Computed values

Calculations on VAgAu4 (space group #47) with r2SCAN (remark: metallic, and in good metals electrons carry most of the heat) yield a Pugh ratio (K/G) of 4.46, a speed of longitudinal sound waves of 3.39 km s⁻¹, a S-wave velocity V_S of 1.41 km s⁻¹, a mean acoustic wave velocity of 1.59 km s⁻¹, a Debye temperature (Θ_D) of 184 K and an amorphous limit of the lattice thermal conductivity of 0.52 W/(m K).
With r²SCAN+U, we obtain for Li2Mn3O7 (space group #2) an electron effective mass at 16° from [110] of 1.6 m_0, an electron effective mass at 18° from [101] of 1.8 m_0 and an electron effective mass at 17° from [1−1−1] of 2.4 m_0.
Calculations on Sc3Fe4Si4 (space group #71) with r2SCAN yield a theoretical density of 4.77 g/cm³.
With r²SCAN+rVV10, we obtain for Y4NiTeSe2 (space group #10) a net magnetization of 0.00 μB per atom.
With r2SCAN, we obtain for Mg3AgZn (space group #59) a formation enthalpy of -0.09 eV atom⁻¹.
With r2SCAN, we obtain for Ti4Mn3Ga (space group Pmmm) a resistivity–mean free path product along the worst axis of 18.1 ×10⁻¹⁶ Ω m² and a spin polarization P of the electric current of -1 %.
Calculations on Ti2Nb4Mo3 (space group P-3m1) with r2SCAN yield a Ti-3d N(E_F) per eV per Ti atom of 1.68, a Nb-4d N(E_F) per eV per Nb atom of 1.03 and a Mo-4d N(E_F) per eV per Mo atom of 0.63.
Calculations on TiCrMnIr (space group #216) with r2SCAN yield an Im ε_inter at ħω = 3 eV of 19 and an Im ε_inter at ħω = 5 eV of 13.